With DFT-r2SCAN, we obtain for an O atom (bonded to 3 In and 1 Ga; 3.67 Å from the defect) at an O vacancy holding two H (charge 0; as two H on metals; the missing O was bonded to 2 In and 2 Zn; nearest metals Zn at 2.0 Å, In at 2.1 Å, In at 2.2 Å, Zn at 2.5 Å and Zn at 3.4 Å) in amorphous indium gallium zinc oxide with an atomic ratio of In:Ga:Zn = 2:1:1 (remark: not checked against measurements; a learned potential made the glass; with the core hole its sign may differ) an initial-state O 1s binding-energy shift (relative to its element's mean in the defect-free film) of 0.86 eV and an initial-state O 1s binding-energy shift (relative to the same atom without the defect) of 0.24 eV.